[r²SCAN] cubic K₂LiAlF₆: calculated density = 3.15 g/cm3, energy above the convex hull of competing phases = -34 meV per atom, cohesive energy per atom = 4.71 eV/atom [measured: K2LiAlF6 (high-temperature form, P3m1): density = 2.996 g/cm³ (single crystal, directly measured density)]
[r²SCAN] ordered Sr₀.₇₅Ca₀.₂₅ [Pm-3m, #221]: calculated density = 2.36 g/cm3, cohesive energy per atom = 1.85 eV/atom, total DOS at the Fermi energy = 0.81 per eV per atom
[PBE] NaCaPt₂P₂ [Imm2, #44]: calculated density = 7.25 g/cm3, energy above the convex hull of competing phases = -14 meV per atom, cohesive energy per atom = 4.35 eV/atom, total DOS at the Fermi energy = 0.49 per eV per atom
[r2SCAN+rVV10] NaCl-type tin selenide: calculated density = 6.13 g/cm3, cohesive energy per atom = 3.52 eV/atom, total DOS at the Fermi energy = 0.013 per eV per atom [measured: SnSe (Pnma): density = 6.17 g/cm³ (273 K), cohesive energy = 619 kJ/mol (heats of formation)]